Calculated properties

Formula & Case & Method & Remark & Result \\
\hline
CH$_3$CH$_2$C(ads) → CH$_3$CHC(ads) + H(ads) on the Ru(10-11) surface & - & RPBE//rev-vdW-DF2 & - & activation barrier from the adsorbed reactant 0.63 eV \\
MoOBr$_4$(ads) → MoBr$_4$(ads) + O(ads) on the Mo(321) surface & - & RPBE//rev-vdW-DF2 & only an estimate, as no saddle converged; further bonds break past the saddle & activation barrier from the adsorbed reactant 0.13 eV; energy of the transition state relative to the gas-phase reactant -4.32 eV \\
reaction Rh(acac)3* → Rh(CH3C(O)CHC(CH2)O)(acac)2* + H* on Rh(111) precovered with 23.5 B per nm² & 1.57 nm² cell, acac: acetylacetonate & RPBE//rev-vdW-DF2 & the surface itself rearranges; the layer has a lower arrangement that the search missed; the search may have missed a lower arrangement of the layer; the reactant is unbound in this method, so this means little & activation barrier from the adsorbed reactant 1.35 eV \\